Computed values

ordered SnS1.25Se0.75 in Cm, Cm configuration, 50% heteroatomic pairs
functional: r2SCAN+D3(BJ)
remark: doubtful: it includes the strain energy of another functional's geometry
energy relative to the Cm order with 33% unlike pairs: -4.953 meV/atom